{"formula": "reaction (CH3)2NNH2* → N(CH3)2* + NH2* on Ru(0001) precovered with 1.3 dmbd per nm²", "case": "1.59 nm² cell, dmbd: 2,3-dimethylbutadiene", "xc": "harmonic transition-state theory on r2SCAN+rVV10//rev-vdW-DF2", "remark": "the same calculation in rev-vdW-DF2 missed its lab check on clean surfaces' barriers; any barrier to entering the layer is left out; may be too fast, as any rise to the separated fragments isn't counted", "base-10 logarithm of the reaction probability per incident gas molecule at 300 °C, if not blocked by the layer": 0.0}
{"formula": "transfer of one chlorine atom from Al(CH3)2Cl* to the surface, leaving Al(CH3)2*, on NiAl(110) (Al/Ni-terminated, 3.2 preadsorbed PF3/nm²)", "case": "simulation cell of 0.94 nm² in the surface plane", "xc": "harmonic transition-state theory on r2SCAN+rVV10//rev-vdW-DF2", "remark": "the same calculation in rev-vdW-DF2 missed its lab check on clean surfaces' barriers; no saddle was found on the path; may be too fast, as any rise to the separated fragments isn't counted", "base-10 logarithm of the reaction probability per incident gas molecule at 300 °C, if not blocked by the layer": 0.0}
{"formula": "the reaction HCOOH* → HCOO* + H* on Mo(110) precovered with 1.1 PhMe per nm²", "case": "1.75 nm² cell", "xc": "harmonic transition-state theory on RPBE//rev-vdW-DF2", "remark": "any barrier to entering the layer is left out", "base-10 logarithm of the reaction probability per incident gas molecule at 300 °C, if not blocked by the layer": -3.4}
{"formula": "HCOOH* decomposition to HCOO* + H* over Ir(211) in the presence of coadsorbed ethylcyclopentadienyl (EtCp) at 1.6 nm⁻²", "case": "simulation cell of 1.82 nm² in the surface plane", "xc": "harmonic transition-state theory on RPBE//rev-vdW-DF2", "remark": "any barrier to entering the layer is left out", "base-10 logarithm of the reaction probability per incident gas molecule at 300 °C, if not blocked by the layer": -1.1}
{"formula": "Al(CH3)2Cl* → Al(CH3)2* + Cl* on O-precovered, Al-terminated RuAl(100) (16.7 O/nm²)", "case": "simulation cell of 1.07 nm² in the surface plane", "xc": "harmonic transition-state theory on optB88-vdW//rev-vdW-DF2", "remark": "the same calculation in rev-vdW-DF2 missed its lab check on clean surfaces' barriers; the layer has a lower arrangement that the search missed; the surface itself rearranges; counts from the reactant's rearranged layer; any barrier to entering the layer is left out; may be too fast, as any rise to the separated fragments isn't counted", "base-10 logarithm of the reaction probability per incident gas molecule at 300 °C, if not blocked by the layer": 0.0}
{"formula": "splitting of surface-bound Si3H8 into surface-bound SiH3SiHSiH3 and one hydrogen adatom on the Si termination of C54-TiSi2(111) precovered with N(CH3)2 at an areal density of 3.7 nm⁻²", "case": "simulation cell of 1.36 nm² in the surface plane", "xc": "harmonic transition-state theory on r2SCAN+rVV10//rev-vdW-DF2", "remark": "the same calculation in rev-vdW-DF2 missed its lab check on clean surfaces' barriers; the layer rearranges into a higher form than its reference, and a lower one may exist; any barrier to entering the layer is left out", "base-10 logarithm of the reaction probability per incident gas molecule at 300 °C, if not blocked by the layer": -6.8}
{"formula": "transfer of one hydrogen atom from SiHCl3* to the surface, leaving SiCl3*, on NiSi(111) (Ni/Si-terminated, 1.7 preadsorbed CH2CHCH2/nm²)", "case": "simulation cell of 1.16 nm² in the surface plane", "xc": "harmonic transition-state theory on rev-vdW-DF2", "remark": "this method missed its lab check on clean surfaces' barriers; any barrier to entering the layer is left out; may be too fast, as any rise to the separated fragments isn't counted", "base-10 logarithm of the reaction probability per incident gas molecule at 300 °C, if not blocked by the layer": -1.9}
{"formula": "elementary step HCOOH* → COOH* + H* on CO-covered Rh(211) with 9.4 preadsorbed CO per nm²", "case": "simulation cell of 1.07 nm² in the surface plane", "xc": "harmonic transition-state theory on RPBE//rev-vdW-DF2", "remark": "the barrier may be too high, as the path starts above the reactants' lowest state; any barrier to entering the layer is left out", "base-10 logarithm of the reaction probability per incident gas molecule at 300 °C, if not blocked by the layer": -17.5}
{"formula": "reaction CoCp(CO)2* → Co(CO)2* + (Cp)* on Co/Si-terminated CoSi(100) precovered with 6.4 Cl per nm²", "case": "simulation cell of 1.56 nm² in the surface plane", "xc": "harmonic transition-state theory on optB88-vdW//rev-vdW-DF2", "remark": "the same calculation in rev-vdW-DF2 missed its lab check on clean surfaces' barriers; the surface itself rearranges; the layer rearranges into a higher form than its reference, and a lower one may exist; any barrier to entering the layer is left out; DFT didn't follow the whole path; may be too fast, as any rise to the separated fragments isn't counted", "base-10 logarithm of the reaction probability per incident gas molecule at 300 °C, if not blocked by the layer": -6.6}
{"formula": "bond cleavage in SiH3Cl* forming SiH3* + Cl* on Si-terminated tetragonal MoSi2(112) after preadsorption of 8.1 Cl atoms nm⁻²", "case": "simulation cell of 1.24 nm² in the surface plane", "xc": "harmonic transition-state theory on optB88-vdW//rev-vdW-DF2", "remark": "the same calculation in rev-vdW-DF2 missed its lab check on clean surfaces' barriers; the layer has a lower arrangement that the search missed; the surface itself rearranges; may include a further rebuilding of the surface", "base-10 logarithm of the reaction probability per incident gas molecule at 300 °C, if not blocked by the layer": -22.3}